{"compound": "hydroxylated (0001) surface of hexagonal La2O3 with 10.0 OH groups per nm²", "system": "reaction O-H* + ZnEt2 → O-ZnEt* + C2H6 (first ligand exchange), in-plane supercell area 1.20 nm²", "method": "r²SCAN+rVV10", "remark": "not checked against measurements", "E_ads of the unreacted molecule (negative = bound) [eV]": -1.28, "reaction energy after desorption of the gaseous product, relative to the separated reactants [eV]": -1.72, "pre-desorption reaction energy, from separated reactants to adsorbed products [eV]": -2.09, "E_des of the gaseous product [eV]": 0.37}
{"compound": "monoclinic ZrO2(010) sandwiched between TiN(001) electrodes with an excess of 5.5 O atoms/nm²", "system": "Ti atom (bonded to 5 N at 1.96 to 2.16 Å and 1 O at 2.16 Å; bonded to the added O; 2.2 Å into the electrode from the electrode's other outer plane) at O on N's site (4.3 Å into the electrode from the electrode's outer plane) in a stack", "method": "r²SCAN ΔSCF", "remark": "atoms' shifts narrowly missed their lab check; one small model of the interface", "ΔBE (Ti 2p, same atom, with defect minus without) [eV]": 0.11}
{"compound": "O interstitial near the amorphous SiO2/monolayer MoS2 interface", "system": "0.1 Å into the monolayer MoS2 from interface 1, bonded to 1 S at charge 0, bonded to 1 S at charge -2", "method": "HSE06+D3(BJ)", "remark": "one site in one model; one charge is only metastable; a charge may be bound only by the small cell; this method missed its lab check", "vertical -1 → 0 transition level above the valence band maximum of monolayer MoS2 [eV]": 1.80, "structural relaxation energy after vertical charging, q = -1 to q = 0 [eV]": 0.42, "1D configuration coordinate offset ΔQ, charge states 0/-1 [amu^½ Å]": 4.1}
{"compound": "a shorted capacitor of polar (Pca21) Hf0.5Zr0.5O2 (001) between RuAl(110) electrodes", "system": "8 cation planes thick, ordered alloy, CsCl-type RuAl strained to fit the film, abrupt single-domain model, polarization counted from cubic fluorite, with 1 O added for each outermost cation at its top interface, polarized toward the top interface, at the interface that the polarization points toward", "method": "r²SCAN+rVV10", "remark": "not checked against measurements; the film reconstructed here", "areal density of contacts between zirconium in the film and aluminum in the electrode [per nm²]": 6.3, "minimum d(Zr–Al) across the interface (film Zr, electrode Al) [angstrom]": 2.96, "average Zr–Al contact length (Zr in the film, Al in the electrode) [angstrom]": 3.20, "areal density of contacts between hafnium in the film and ruthenium in the electrode [per nm²]": 3.8, "minimum d(Hf–Ru) across the interface (film Hf, electrode Ru) [angstrom]": 3.01, "average Hf–Ru contact length (Hf in the film, Ru in the electrode) [angstrom]": 3.20}
{"compound": "MgO", "system": "complex of a Na-on-Mg substitution and a N-on-O substitution, charge +1, spin 1/2, about Cs symmetry, nucleus: Na with 5 O at 2.20 to 2.23 Å and 1 N at 2.70 Å, part of the defect, 2.7 Å from the atom with the most spin", "method": "PBEsol on HSE06 geometries", "remark": "this charge is never the stable one; the isotropic part lacks core polarization", "isotropic ²³Na HFCC [MHz]": -0.84, "axial component (A∥ − A_iso)/2 of the sodium-23 hyperfine tensor [MHz]": 0.58}
{"compound": "a-SiO2 on a-InGaZnO4 (model 2)", "system": "Zn atom (bonded to 4 O at 1.95 to 2.17 Å; 4.5 Å from the defect's centre; 0.9 Å into the amorphous InGaZnO4 from the interface) at an O vacancy with 2 N in place of 2 O beside it (charge +5; spin moment 1 μB; 4.0 Å into the amorphous InGaZnO4 from the interface) in a stack", "method": "r²SCAN ΔSCF on HSE06 geometries", "remark": "atoms' shifts narrowly missed their lab check; one small model of the interface; the mean of any spin-split line; includes a wider rearrangement of the stack; an unsure alignment; atoms move off their sites; the defect has rebonded away from its first site", "Zn 2p XPS peak shift toward higher binding energy from the average position inside the amorphous InGaZnO4 before the defect is introduced [eV]": 1.69}
{"compound": "GaN", "system": "complex of a F-on-N substitution and a Ca-on-Ga substitution, charge +1, Cs symmetry, local vibrational mode: the only one, mainly a stretch of Ca-F, in a phonon gap", "method": "r2SCAN", "remark": "its lab check passed, but had no case like this", "isotope shift of the harmonic wavenumber (⁴⁴Ca in place of ⁴⁰Ca at a Ca 2.21 Å from the defect's F) [cm-1]": -5.6}
{"compound": "bare TiN(100)", "system": "Cl atom (bonded to W) of intact adsorbed WCl5, coverage 0.86 per nm²", "method": "r²SCAN ΔSCF on r²SCAN+rVV10 geometries", "remark": "its lab check passed, but had no case like this; a charge-transfer final state, so the main line may lie higher; may include a change of magnetic state", "Cl 2p3/2 BE (vs. EF, one-point calibration to experiment) [eV]": 197.67}